Crystal, Space group, Method, Magnetic moment [μ_B/atom]
SnVNb2, No. 40, r2SCAN, 0.0
Ru3Cr, No. 194, r2SCAN, 0.2
ScTe (scandium monotelluride), No. 187, r2SCAN+rVV10, 0.4
Rh2NiBa, No. 160, r2SCAN, 0.0
KCuPaTe3, Cmcm, r2SCAN+rVV10, 0.0
C12H12Eu2O16, No. 2, r2SCAN+rVV10, 0.1
Pt2Pd7Fe2, No. 2, r2SCAN, 0.9
In11PtCe3, No. 123, r2SCAN, 0.0
IrRu4V5, No. 123, r2SCAN, 0.2
C6H10EuN3O11P2, C2/c, r2SCAN+rVV10, 0.0
MnNpBr6, R-3, r2SCAN+U, 1.0
Eu2Sr2As2O, No. 139, r2SCAN+rVV10, 2.0